First-principles data

crystal  symmetry  system  theory  remark  result
BiLiNa₂O₄  P6̄m2  -  DFT-PBEsol  doubtful  electronic DOS in a window of about ±0.2 eV centered on the Fermi energy 0.288 states/eV per atom
LaCo2GeSi  I4mm  -2.25% biaxial strain in the (110) plane, other dimensions held  DFT-PBEsol  -  electronic DOS in a window of about ±0.2 eV centered on the Fermi energy 0.746 states/eV per atom; strain energy E_s 15.74 meV per atom; mean in-plane normal stress in the tension-positive convention -7.397 GPa
KBSe2  Cm  at 5 GPa  PBE+D3  -  electronic DOS in a window of about ±0.2 eV centered on the Fermi energy 0.350 states/eV per atom; average electron speed at the Fermi level 3.870 10⁵ m/s
CN₂Nb₂Ta  Immm  uniaxial strain ε = +1% along [010]  DFT-PBEsol  -  electronic DOS in a window of about ±0.2 eV centered on the Fermi energy 0.433 states/eV per atom; strain energy E_s 2.271 meV per atom; tension-positive uniaxial stress 6.807 GPa